Calculated properties

At the HSE level, Li2CaBr4 in C2/m, #12 shows an electron effective mass of 0.37 m_e. According to MS1, a neutral Ta-on-Nb antisite (Ta_Nb) in Ta6Nb in R-3, #148 (Ta-rich environment, 35 atoms per supercell) (remark: doubtful: it includes the strain energy of another functional's geometry) has a formation energy of 0.10 eV. At the HSE level, the (100) surface of Co3Si in I4/mmm (7.1 Å film) shows a magnetic moment of 1.24 Bohr magnetons per atom. According to HSE, a neutral Sr interstitial (Sr_i) in Sr3MoO6 in R-3, #148 (40-site supercell) has a greatest distance moved by any host atom of 0.932 Å.